intermetallic MgHfPd [#129] was studied in r2SCAN, where its bulk modulus equals 92 GPa. Within r2SCAN+U shifted to the HSE06 gap, the iron scandium vanadium oxide FeSc₂VO₆ [#1] is found to have a refractive index at 589 nm (nearly perpendicular to the ac plane) of 1.27, a refractive index at 589 nm (at 31° from c) of 2.23 and a refractive index at 589 nm (at 30° from a) of 2.50. La2AgAu [Pmn21] was studied in r2SCAN, where its interband ε2 (0.5 eV) equals 76, its interband ε2 (0.75 eV) equals 54, its interband ε2 (1 eV) equals 42, its interband ε2 (1.25 eV) equals 34, its interband ε2 (1.5 eV) equals 23 and its interband ε2 (2 eV) equals 13. Within r2SCAN, intermetallic La₂Pt₂Sn [#127] is found to have a permittivity at 633 nm (ε1) of 1.2 and a permittivity at 633 nm (ε2) of 12. intermetallic AuBi [#194] was studied in r2SCAN+rVV10, where its mean Bader basin volume (Au) equals 23.5 Å³ and its mean Bader basin volume (Bi) equals 26.9 Å³. Within r2SCAN, intermetallic NbV₂W₃Mo₆ [#65] is found to have a volume of 15.5 Å³ per atom. C₁₆H₃₈I₂N₄O₂ [#2] was studied in r2SCAN+rVV10, where its energy above hull equals 91 meV/atom, its cohesive energy equals 4.13 eV/atom, its density equals 1.77 g/cm³ and its formation energy with spin-orbit coupling equals -0.261 eV/atom. intermetallic Ta₄MnNi [#97] was studied in r2SCAN, where its quadrupole coupling size (Mn) equals 1.84 MHz, its highest NQR line (Mn) equals 0.552 MHz, its field gradient Vzz (Ni) equals 1.42 ×10²¹ V/m², its field gradient's asymmetry (Ni) equals 0.00, its quadrupole coupling size (Ni) equals 5.56 MHz and its highest NQR line (Ni) equals 2.78 MHz. Within HSE06, Tl₂MnAs₂S₅ [#64] is found to have a calculated least direct gap of 2.52 eV and a calculated band gap with spin-orbit coupling of 2.32 eV. Li₂CuO₂F [#12] was studied in r2SCAN, where its distance to the next valence band equals 0.00 eV. Tl₃Mn₂Cl₂F₅ [#139] was studied in r2SCAN+U+rVV10, where its formation energy equals -2.18 eV per atom. MnRh2O6 [P42/mnm] was studied in r2SCAN, where its Curie temperature equals 225 K, its mean field temperature equals 269 K, its Curie Weiss temperature equals 269 K and its magnon bandwidth equals 73 meV.